Calculated properties

crystal; symmetry; functional; formation energy [eV per atom]
TiCrS4; P2/m; rev-vdW-DF2; -1.08